## hexagonal HfBe4PbO7 [P6_3mc]
r2SCAN results
formation energy: -2.9 eV/atom

## LiPt2 [P-3m1]
r2SCAN+D4 results
shear modulus: 68 GPa
Young's modulus: 179 GPa